With HISS, we obtain for C$_4$HAs$_5$ (P2$_1$/c) a calculated minimum vertical band gap of 1.520 eV and a directionally averaged hole effective mass (harmonic mean) of 1.013 m₀. With DFT (LDA), we obtain for TiSnO4 (I-4m2) a calculated minimum vertical band gap of 2.700 eV.